When Si₃Ge (P-4m2) doped with arsenic to 7.5×10²⁰ cm⁻³ (6.25% of the germanium sites) (ordered alloy, neutral dopants in a periodic supercell, undoped r2SCAN lattice parameters, without SOC) is calculated with TASK on r2SCAN geometries (remark: not checked against measurements; the sampled k-points may miss some valleys), the height of the Fermi level above the conduction band bottom in the undoped crystal with the same free-electron density and a uniform neutralising background is 0.466 eV.
We ran PBEsol on polar o-ZrO₂ co-doped with cation-site Ga (12.5%) and anion-site F (6.25%) (stress-free, one Zr₂₈Ga₄O₆₀F₄ SQS, monodomain, 1 = long axis, 3 = polarization direction with fluorite as the nonpolar reference) (remark: not checked against measurements; functionals disagree widely) and found that its stress-form piezoelectric constant (e33) is -1.41 C m⁻².
We ran HSE06 on r2SCAN+rVV10 geometries on Y/Nb co-substituted Pca2₁ HfO₂ (Y on 6.25% of cation sites, Nb on 6.25% of cation sites) ((001) film, in-plane biaxial strain 0%, a single quasi-random Hf₂₈Y₂Nb₂O₆₄ configuration) (remark: not checked against measurements) and found that its calculated band gap Eg (counting any defect levels) is 4.66 eV.
We ran transition-state theory on HSE06-D3(BJ)//r2SCAN+rVV10 on the reaction Ru(tmm)(CO)3 → Ru(tmm)(CO)2* + CO (Ru(tmm)(CO)3 = tricarbonyl(trimethylenemethane)ruthenium) on AlN(0001) with 0.75 ML NH₂ + 0.25 ML NH₃ on the surface Al atoms (1.00 nm² supercell, gas pressure 10 Pa) (remark: r2SCAN+rVV10 missed its lab check on sticking probabilities; the polar slab has an unscreened field; the saddle may be that of another motion) and found that its log10(r_net / s⁻¹) per site at 150 °C, competing reactions neglected is -16.8, its log10(r_net / s⁻¹) per site at 250 °C, competing reactions neglected is -13.6, its log10(r_net / s⁻¹) per site at 350 °C, competing reactions neglected is -11.3 and its log10(r_net / s⁻¹) per site at 450 °C, competing reactions neglected is -9.7.